According to r2SCAN+rVV10, non-polar orthorhombic (Pbcn) ZrO2 with Ba on 6.25% of the cation sites and Nb on 12.5% of the cation sites (stress-free, one quasi-random Zr26Nb4Ba2O64 cell) has an effective number of nearest neighbors of Nb of 5.4, an average bond length of Nb of 1.981 angstrom, an effective number of nearest neighbors of Zr of 5.8, an average bond length of Zr of 2.103 angstrom, an effective number of nearest neighbors of Ba of 7.4 and an average bond length of Ba of 2.580 angstrom.